First-principles data

post-perovskite manganese(III) oxide [Cmcm] was studied in r²SCAN+U+rVV10, where its ΔH$_f$ equals -1.93 eV/atom. Experiment gives Mn2O3 (phase not stated) a formation enthalpy of -959 kJ/mol (298 K).